- a-HfO2 (6.7 OH/nm²), reaction [C4H10O3P]H* + Ru(EtCp)2 → [C4H10O3P]Ru(EtCp)* + EtCpH (Ru(EtCp)2 = bis(ethylcyclopentadienyl)ruthenium) at a full inhibitor layer of butylphosphonic acid (bound by BuPO3H2 + OH* → PC4H10O3* + H2O; 3.3 per nm²), 1.19 nm² surface unit cell, gas-phase pressure of 10 Pa: transition-state theory on r2SCAN+rVV10 (remark: not checked against measurements; one patch of a glass that a learned potential made; with estimated vibrations) Arrhenius activation energy of the gaseous product's desorption step, 250 °C 0.79 eV, log10(A_des / s⁻¹) for the gaseous product at 250 °C 18.7, 250 °C desorption rate constant of the gaseous product, as log10(k/s⁻¹) 11.1
- neutral Al atom interacting with a neutral K atom in vacuum, lowest-lying state found, measured from the free-atom dissociation limit: scalar-relativistic CCSD(T) (remark: not checked against measurements) pair interaction energy at an interatomic distance of 2.6 Å 0.226 eV, pair interaction energy at an interatomic distance of 2.8 Å -0.163 eV
- Rh(111) (clean surface), C atom (in CH3; bonded to 3 H, and to 3 Rh of the surface; one of 2 alike) of reacted InMe3 (split into CH3In (on Rh) and 2 × CH3 (on Rh)), areal coverage of 1.01 per square nanometer: r2SCAN on r2SCAN+rVV10 geometries (remark: other products may be lower) Bader charge on C in the ground state -0.37 e, Bader charge on C in the core-hole state, including the charge of the hole -1.16 e, Bader electrons gained by the adsorbate upon core-hole creation (overestimates the charge transfer) 0.76
- orthorhombic Sr2Rh5B4 [Fmmm, #69], r2SCAN-relaxed structure, a < b < c: r2SCAN specific Sharvin conductance, (001) plane 0.372 ×10¹⁵ S/m², specific Sharvin conductance, (100) plane 0.404 ×10¹⁵ S/m², specific Sharvin conductance, (010) plane 0.355 ×10¹⁵ S/m², specific Sharvin conductance, (110) plane 0.403 ×10¹⁵ S/m², specific Sharvin conductance, (101) plane 0.397 ×10¹⁵ S/m², specific Sharvin conductance, (011) plane 0.387 ×10¹⁵ S/m²
- Sn-doped polar orthorhombic (Pca2_1) Hf0.5Zr0.5O2 with Sn on 6.25% of the cation sites and uncompensated vacancies on 1.56% of the O sites, zero stress, single Hf15Zr15Sn2O63 SQS, single domain, axis 1 ∥ long axis, axis 3 ∥ P (fluorite reference): LDA (remark: not checked against measurements) piezoelectric modulus d33 -2.7 pm/V, piezoelectric modulus d31 -1.9 pm/V, piezoelectric modulus d32 -2.7 pm/V, piezoelectric modulus d15 -2.4 pm/V, piezoelectric modulus d24 8.2 pm/V, d33,f of a substrate-clamped film along the c axis -4.25 pm/V
- CH3CHC(a) → CH2CHC(a) + H(a) on the Mo(321) facet: rev-vdW-DF2 (remark: not checked against measurements) reaction energy with each species adsorbed separately -0.84 eV
- Si [Fd-3m], ordered alloy with Ti on 1 of 16 Si sites, neutral Si15Ti cell of symmetry F-43m, in tension along [111], other stresses relaxed: RPBE true stress at 1% elongation 1.23 GPa, true stress at 2.5% elongation 3.06 GPa, true stress at 5% elongation 6.02 GPa, true stress at 7.5% elongation 8.79 GPa, true stress at 10% elongation 11.2 GPa, true stress at 12.5% elongation 13.3 GPa
- Cl⁻ formation from gaseous GeCl2(NH2)2 by electron-induced ion-pair dissociation, leaving GeCl(NH2)2⁺: ωB97M-V//ωB97X-D3(BJ) (remark: not checked against measurements) minimum energy thermochemically required for the reaction at 0 K 7.34 eV
- bare TiN(100), reaction MoOF4 → MoOF3* + F*, 1.16 nm² cell, gas at 10 Pa: transition-state theory on r2SCAN+rVV10 (remark: this method missed its lab check on sticking probabilities) Arrhenius activation energy of the surface reaction starting from the adsorbed state at 250 °C 1.21 eV, log10 A (s⁻¹), reaction from the adsorbed state, 250 °C 12.5, log10 of the rate constant from the adsorbed state in s⁻¹ at 250 °C 0.9, log10(k_rev/s⁻¹) at 250 °C -0.7, log10 of the one-way (forward) rate per site in s⁻¹ at 250 °C, with no reverse reaction 0.9
- Si–H oxidation reaction between Si(OH)3-H and CH3C(O)OOH in water, 3 addl. explicit H2O, 1 M etchant, alt. path (not lowest found), stepwise oxidation: ωB97M-V/C-PCM//B3LYP-D4 (remark: this method missed its lab check) activation free energy at 25 °C (largest rise from the reactants or any earlier minimum) 111.5 kJ/mol
- V_O defect in the interface region of a-Al2O3 on a-InGaZn4O7, with the Fermi level at the a-InGaZn4O7 VBM and O2 molecules as reference state, 4.1 Å into a-Al2O3 from interface 1, 3 aluminum neighbors: HSE06 (remark: one site in one model; not checked against measurements) defect formation energy in charge state +1 2.82 eV
- (2×2) phase of fcc-site O on Ir(111) at 1/4 ML coverage, N atom (in C6H19N3Si; bonded to 2 C and Si, and to Ir of the surface) of reacted SiH(NMe2)3 (rearranged), areal coverage of 0.98 per square nanometer: r2SCAN ΔSCF on r2SCAN+rVV10 geometries (remark: not checked against measurements; other products may be lower) ΔBE(N 1s) vs. N bonded to 2 C and Si in SiH(NMe2)3(g) (adsorbate-free surface work function added) 1.30 eV, initial-state part of the N 1s shift (relative to N bonded to 2 C and Si in gaseous SiH(NMe2)3, after adding the adsorbate-free surface's work function) 3.90 eV, final-state (screening) part of the N 1s shift (relative to N bonded to 2 C and Si in gaseous SiH(NMe2)3, after adding the adsorbate-free surface's work function) -2.60 eV
- ZnCl2 (bulk) [Pna21], etch reaction ZnCl2(s) + en(g) → ZnCl2(en)(g) (en = ethylenediamine): ωB97M-V//r2SCAN+rVV10 (remark: only r2SCAN+rVV10 has a lab check's verdict) total reaction energy per atom removed -0.16 eV
- (10-10) face of wurtzite-phase ZnO, initially adsorbate-free, following hydrogen uptake of 1.5 atoms/nm², reaction H(g) → H(surface), 1.34 nm² surface cell: HSE06//r2SCAN+rVV10 (remark: not checked against measurements) average reaction energy from zero to this coverage -2.56 eV
- amorphous HfSiO4, reaction Hf-O + NH3 → Hf-NH2 + H-O of one molecule with one Hf-O bond, at one 1.97 Å bond picked for a low transition state and for a low product, with the attacked Hf bonded to 6 O, and the leaving O to 2 Hf at an angle of 107° to the bond: r2SCAN+rVV10 (remark: a learned potential made the glass; other bonds change too) zero-point vibrational energy correction for the pre-reactive complex with respect to the separated molecule and glass 0.14 eV
- amorphous multicomponent oxide with In, Ga and Zn cations in a mole ratio of 1:1:2, O atom (bonded to 1 In and 2 Zn at 1.88 to 2.06 Å), undefected host, quenched structure no. 3: LAK on r2SCAN geometries (remark: such values missed their lab check; a learned potential made the glass) electric quadrupole coupling constant C_Q of the O-17 nucleus 3.65 MHz
- Rh3In2S2 [R-3m], r2SCAN structure: r2SCAN+SOC + Boltzmann transport with a constant mean free path (remark: the same calculation in r2SCAN missed its lab check) ordinary R_H at 295 K (H ∥ a, low-field limit, negative if electron-like) 4.18 ×10⁻¹⁰ m³/C, ordinary part of the weak-field Hall coefficient at 295 K for H//c (R_H < 0 if electron-like) 7.14 ×10⁻¹⁰ m³/C, 295 K ordinary Hall coeff. (low field, avg. over directions, − for electrons, + for holes) 5.17 ×10⁻¹⁰ m³/C
- gas-phase dissociation AlMe(AsH3)⁻ → Al(AsH3)⁻ + CH3: ωB97M-V//ωB97X-D3(BJ) (remark: not checked against measurements; more diffuse functions might bind the anion more; the ion is at best metastable) E_diss at 0 K 2.57 eV
- free-standing θ-Al2O3(100) slab (C2/m) with 6 cation layers, indexed to lattice parameters 11.8, 2.9 and 5.6 Å, clean slab with relaxed in-plane lattice vectors, areas of the bulk-truncated slab: PBEsol on r2SCAN+rVV10 geometries (remark: not checked against measurements) E_surf (mean of both faces) 0.7 J m-2, energy relative to the bulk α (corundum, R-3c) phase 218.7 meV per cation, energy of the crystal that it was cut from relative to the bulk α (corundum, R-3c) phase 94.7 meV per cation, vacuum-level difference ΔE_vac between the two sides (absolute value) 0.00 eV
- the reaction H2O* + O* → 2 OH* on Pt(111): optB88-vdW//rev-vdW-DF2 (remark: not checked against measurements) reaction energy with each species adsorbed separately 0.62 eV
- w-indium nitride, Sb(In) defect, +2 charge state, excluding phonon scattering by free carriers, isotropic average: PBEsol (partly with r2SCAN force constants) + T-matrix and Boltzmann transport (remark: the same calculation in r2SCAN missed its lab check on dopants that give free carriers; the defect's scattering is probably a little low; the host's gap nearly or wholly closes in this functional) number density of defects degrading the 300 K lattice thermal conductivity by 10% 1.8e+19 per cm³, number density of defects degrading the 300 K lattice thermal conductivity by 50% 3e+20 per cm³
- cubic nickel monoaluminide [Pm-3m, #221], free-standing (111) slab, 0.74 nm thick,, thickness 9 atomic layers, two Al-terminated surfaces, plus an ordered top-side O adlayer, areal density 7.1 at./nm², T = 300 K, I ∥ [10-1], resolved by atomic-sphere weights: r2SCAN G_layer/G_total (ballistic, layer 6 from the top, Ni) 25.6 %, G_layer/G_total (ballistic, layer 7 from the top, Al) 2.8 %, G_layer/G_total (ballistic, layer 8 from the top, Ni) 19.3 %, G_layer/G_total (ballistic, layer 9 from the top, Al) 3.4 %
- aqueous cleavage of the Si-O bond of Si(OPO(OH)2)(OSiH3)2-OSiH3 (a cluster model of SiO2) by water (helped by H3PO4), 1 M etchant, 3 more waters treated explicitly, associative channel: ωB97M-V/C-PCM//B3LYP-D4 (remark: this method missed its lab check; the change with temperature is unreliable) log10 of the reaction rate per bond in 1/s from the Eyring equation at 80 °C with 1 M etchant 5.1, log10 of the reaction rate per bond in 1/s from the Eyring equation at 160 °C with 1 M etchant 4.4
- rhombohedral germanium telluride [R3m, #160], polar rhombohedral structure, in tension along [0001], other stresses relaxed: r2SCAN volume change at 1% tensile strain 0.7 %, volume change at 2.5% tensile strain 1.7 %, volume change at 5% tensile strain 3.5 %, volume change at 6.2% tensile strain 4.3 %, volume change at 6.9% tensile strain 4.8 %, volume change at 7.5% tensile strain 5.2 %
- wz-AlN:Mg,Ta with 25% Mg and 12.5% Ta as percentages of all cation sites, single-domain (0001) epitaxial film, -1% biaxial strain, alloy modeled by one Al30Mg12Ta6N48 SQS: LDA (remark: the same calculation in r2SCAN+rVV10 missed its lab check) clamped-film piezoelectric coefficient d33,f along the film normal 8.08 pm/V
- gaseous ReBr, name: rhenium monobromide: binary-encounter-Bethe (BEB) theory on Hartree-Fock orbitals with an ωB97M-V threshold (remark: not checked against measurements; Hartree-Fock's electronic state may differ from DFT's; a ground state's spin is unsure) Maxwellian-averaged ionization rate coefficient at an electron temperature of 2 eV 5.8e-16 m³/s, Maxwellian-averaged ionization rate coefficient at an electron temperature of 3 eV 3.8e-15 m³/s, Maxwellian-averaged ionization rate coefficient at an electron temperature of 5 eV 2e-14 m³/s, Maxwellian-averaged ionization rate coefficient at an electron temperature of 10 eV 8.5e-14 m³/s
- F overlayer of adatoms on Al-terminated Al3Ta(110), surface cell area 1.4 nm²: rev-vdW-DF2 (remark: the surface itself rearranges; may be far too high, as forms that rebuild the surface were set aside) work function at a coverage of 15.1 per nm² 5.54 eV, layer-averaged Bader charge of the adsorbates at a surface density of 15.1 nm⁻² -0.91 e, work function at a coverage of 18.6 per nm² 5.12 eV, layer-averaged Bader charge of the adsorbates at a surface density of 18.6 nm⁻² -0.91 e, work function at a coverage of 20.1 per nm² 4.86 eV
- CH3C(O)NC* + O* -> CH2C(O)NC* + OH* on Ni (111): rev-vdW-DF2 length of the breaking C-H bond in the transition state 1.60 Å, length of the forming H-O bond in the transition state 1.11 Å, magnitude of the imaginary vibrational wavenumber at the saddle point, slab kept rigid 508 cm^-1, net atomic Bader charges summed over the adsorbate in the transition state -1.41 e, E_ZPE(TS) − E_ZPE(IS) -0.16 eV
- monoclinic YAl3N4 [Cm, #8], W(Al) defect, ordered alloy, Wyckoff position 2a, neighbors: 4 N, mean distance 1.96 Å, optimal growth conditions for incorporation on this site, element-referenced chemical potentials W: 0 eV, Al: -2.17 eV: r2SCAN with HSE06 band edges (remark: not converged with the cell's size; the host itself is unstable; the chemical potentials are unsure; not checked against measurements) defect formation energy ΔH_D,q (q = 0, E_F = E_V) 2.47 eV
- gaseous GaMe2I⁻, doublet, anion of: iododimethylgallium: ωB97X-D3(BJ) zero-point energy E_ZP 1.936 eV
- zincblende gallium arsenide [F-43m, #216], As(Ga) defect, q = 0: r2SCAN As Bader charge (one atom, 0.0 Å from the defect center) 0.23 e, average Bader charge of 4 As atoms 2.6 Å from the defect center -0.56 e, average Bader charge of 6 Ga atoms 4.0 Å from the defect center 0.67 e, average Bader charge of 5 Ga atoms 4.1 Å from the defect center 0.67 e
- a-GaZnO (Ga:Zn = 1:5), O atom (neighbours Zn at 1.87 Å (which has 4 O), Zn at 1.88 Å (3 O), Zn at 1.94 Å (4 O); 2.78 Å from the defect) at interstitial H (charge -1; as H on metal; nearest metals Zn at 1.6 Å, Zn at 1.8 Å, Zn at 1.9 Å, Zn at 3.3 Å and Zn at 3.4 Å): HSE06 on r2SCAN geometries (remark: such values missed their lab check; a learned potential made the glass; usually not the lowest form at this charge) electric quadrupole coupling constant C_Q of the O-17 nucleus 3.93 MHz, asymmetry parameter of the nuclear quadrupole interaction 0.59